DFT results

Formula & Space group & Case & Method & Average nearest-neighbour interatomic distance [Å] & Film thickness (nucleus to nucleus) [Å] & Shortest interatomic distance [Å] \\
\hline
EuHg & Pm-3m & (110) surface, 8.1 Å thick film & PBEsol & 3.234 & 5.367 & 3.180 \\
Ir5Pt & Cmmm & (010) surface, 5.8 Å film & r²SCAN & 2.680 & 3.724 & 2.680 \\